DFT results

We ran r²SCAN on the hafnium tungsten oxide Hf11WO3 in No. 1 (close pair) (remark: doubtful: it includes the strain energy of another functional's geometry) and found that its pair interaction energy (negative = attractive) is -0.626 eV.
When the rubidium potassium platinum oxide RbKPt2O4 in No. 38 is calculated with r²SCAN, the N(E) within ~0.2 eV of EF is 0.572 states/eV per atom.
We ran r²SCAN on aluminum-site zinc (ZnAl) (site 2 of 3) in indium aluminum nitride InAlN2 in No. 8 (1 in 8) and found that its lattice parameter along the a axis is 10.79 Å, its lattice constant b is 6.671 Å, its unit cell dimension c is 7.865 Å, its average nearest-neighbor distance at the 4-coordinate dopant site is 2.062 Å and its per-atom volume change ΔV/V0 is 0.845 %.
We ran GGA-PBEsol on a (110) film of IrCo2Al (about 7 Å thick, with Cu for the outermost Al) and found that its average nearest-neighbour interatomic distance is 2.477 Å, its thickness excluding van der Waals radii is 5.496 Å and its distance from a substituted site to the nearest host atom in the film is 2.503 Å.
We ran MS-B86bl on the tantalum tin selenide TaSnSe4 in No. 12 and found that its calculated VBM–CBM gap is 0.0 eV.
When zirconium-site hafnium (HfZr) in zirconium platinum silicide Zr2PtSi2 in No. 12 (1 in 14) is calculated with HSE, the N(E) within ~0.4 eV of EF is 0.410 states/eV per atom.
When the yttrium hafnium nitride YHf2N3 in No. 164 is calculated with HSE, the calculated VBM–CBM gap is 0.0 eV.
We ran GGA-PBEsol on AlB2P2As in No. 5 and found that its speed of sound (longitudinal, polycrystalline) is 8.285 km/s, its vt (polycrystal) is 5.014 km/s and its Debye temperature ΘD from the average sound velocity is 672.4 K.
When gold-site lithium (LiAu) in Mg2AuGa2 intermetallic in No. 12 (1 in 6) is calculated with r²SCAN, the lattice parameter along the a axis is 10.01 Å, the lattice constant b is 3.522 Å, the unit cell dimension c is 11.16 Å, the average nearest-neighbor distance at the 9-coordinate dopant site is 2.852 Å and the per-atom volume change ΔV/V0 is -0.630 %.
When Ga4Se3S in No. 8 is calculated with PET-OMat-S+D3(BJ) (machine-learned potential), the formation energy referenced to the P63/mmc phases of GaSe and GaS is 5.485 meV atom⁻¹.
We ran GGA-PBEsol on the (110) face of YAg2Al2 intermetallic in No. 129 (8.5 Å film) and found that its specific surface energy is 1.4 J/m2.
We ran SCAN on the silver titanium telluride Ag4TiTe4 in No. 121 (remark: doubtful: it includes the strain energy of another functional's geometry) and found that its heat of formation is -0.3 eV atom⁻¹.
We ran BEEF-vdW on a neutral Al-on-Ti antisite in Ti2MnPt2PdAl2 in P-4m2 (32-atom cell, from the pure elements) (remark: doubtful: it includes the strain energy of another functional's geometry) and found that its formation energy E_f is 0.1 eV.
We ran PBEsol+D3 on Ag2CdGeSeTe3 in No. 8 (remark: doubtful: it includes the strain energy of another functional's geometry) and found that its heat of formation is 0.0 eV atom⁻¹.
When InAlB2P4 in No. 25 is calculated with HSE, the calculated widest gap in the density of states around EF is 1.134 eV and the calculated electronic gap between occupied and empty levels is 1.134 eV.
When the (010) face of gold tin antimonide AuSn3Sb in No. 14 (4.5 Å film) is calculated with r²SCAN, the workfunction is 4.5 eV.